Computed values

Zr5CN4 (space group C2/m), (100) surface, 18.7 Å film
functional: WC
DOS within ~0.2 eV of E_F: 0.312 states/eV per atom